Calculated properties

Within HSE06, As$_{2}$Na$_{4}$Sr (space group R-3m) is found to have a calculated minimum direct band gap of 1.16 eV.